At the r2SCAN shifted to the HSE06 gap level, Eu2DyNbO6 [I4/m, #87] shows a RI at 589 nm (polarization ⊥ c) of 2.92 and an index of refraction for c-polarized light (589 nm) of 2.80.